Within PBEsol with a finer k-mesh on r²SCAN+rVV10 geometries, a ferroelectric o-phase (Pca21) Hf0.5Zr0.5O2 (001) layer between two grounded Ti-terminated TiN (111) contacts (8 cation planes thick, ordered alloy, rock-salt TiN strained to fit the film, abrupt single-domain model, polarization counted from cubic fluorite, with Al in place of the metal of the electrode's first plane at its top interface, at the top electrode) (remark: the same calculation in r2SCAN+rVV10 missed its lab check; electrons in the film probably pin an interface's barrier; includes any change in the interface's bonding) is found to have a change in the interfacial barrier E_C − E_F on ferroelectric switching (P away from minus toward the electrode) of 0.43 eV.